Simulation summary

1. Y4Mg3 in P6/mmm: DFT-r2SCAN real relative permittivity (n² − k²) at 633 nm -7.4, imaginary dielectric function ε2(633 nm) 16
2. Sr2Rh5Cu5 in Pmmm: DFT-r2SCAN average Bader volume per Sr atom 16.9 Å^3, average Bader volume per Rh atom 19.1 Å^3, average Bader volume per Cu atom 13.5 Å^3
3. RbMgMoCl6 in P312: r²SCAN+U+rVV10 average Bader volume per Rb atom 28.3 Å^3, average Bader volume per Mg atom 5.5 Å^3, average Bader volume per Mo atom 14.1 Å^3, average Bader volume per Cl atom 31.6 Å^3
4. C10H8N2O in P-1: r²SCAN+rVV10 number of 2p electrons per nitrogen atom in filled states 3.5, occupied N 2p band center relative to the valence band maximum -3.43 eV
5. SrZnAl in Pnma: DFT-r2SCAN DOS at the Fermi level 0.59 per eV per atom
6. CsBC2F8 in P21/m: DFT-r2SCAN energy separation between the two highest valence bands 0.00 eV
7. C15H18Br3ClO3 in C2: r²SCAN+rVV10 average Bader volume per C atom 8.4 Å^3, average Bader volume per H atom 6.5 Å^3, average Bader volume per O atom 13.1 Å^3, average Bader volume per Br atom 37.1 Å^3, average Bader volume per Cl atom 29.9 Å^3
8. Sr2PtZn in Amm2: DFT-r2SCAN L* (CIELAB colour) 76, CIELAB a* -3, b* 6, CIELAB chroma 7
9. CaYInCl6 in P-31c: r²SCAN+rVV10 me* (DOS) 3.3 m₀, effective density of states for electrons at T = 300 K 1.5e+20 cm^-3, energy separation to the next conduction band 0.00 eV, effective mass of holes 1.1 m₀, m*_DOS,h 1.0 m₀, effective density of states in the valence band at 300 K 2.6e+19 cm^-3
10. Li3CmS3 in R-3: DFT-r2SCAN principal EFG component Vzz at the Li site -0.04 ×10²¹ V/m², Li-site field-gradient asymmetry parameter 0.37, magnitude of the Li quadrupole coupling constant 0.039 MHz, highest Li NQR frequency 0.020 MHz, principal EFG component Vzz at the S site 1.51 ×10²¹ V/m², S-site field-gradient asymmetry parameter 0.27
11. Ru2Pt in I4/mmm: DFT-r2SCAN average Bader charge of Ru 0.19 e, average Bader charge of Pt -0.38 e
12. Na2LiBiBr6 in R3: r²SCAN shifted to the HSE06 gap + SOC ordinary refractive index at 589 nm 2.14, refractive index for 589 nm light polarised parallel to the c-axis 2.09